{"formula": "NiAl", "sg": "Pm-3m", "case": "freestanding 1.29-nm-thick (100)-oriented thin film, 9-atomic-layer slab, Al termination on both surfaces, ordered O overlayer adsorbed on the upper one at a coverage of 6.1 atoms/nm²", "xc": "DFT (r2SCAN)", "vertical distance of oxygen above the slab's uppermost atom [Å]": 1.16, "minimum distance between adsorbed O and its nearest Al neighbor [Å]": 1.76}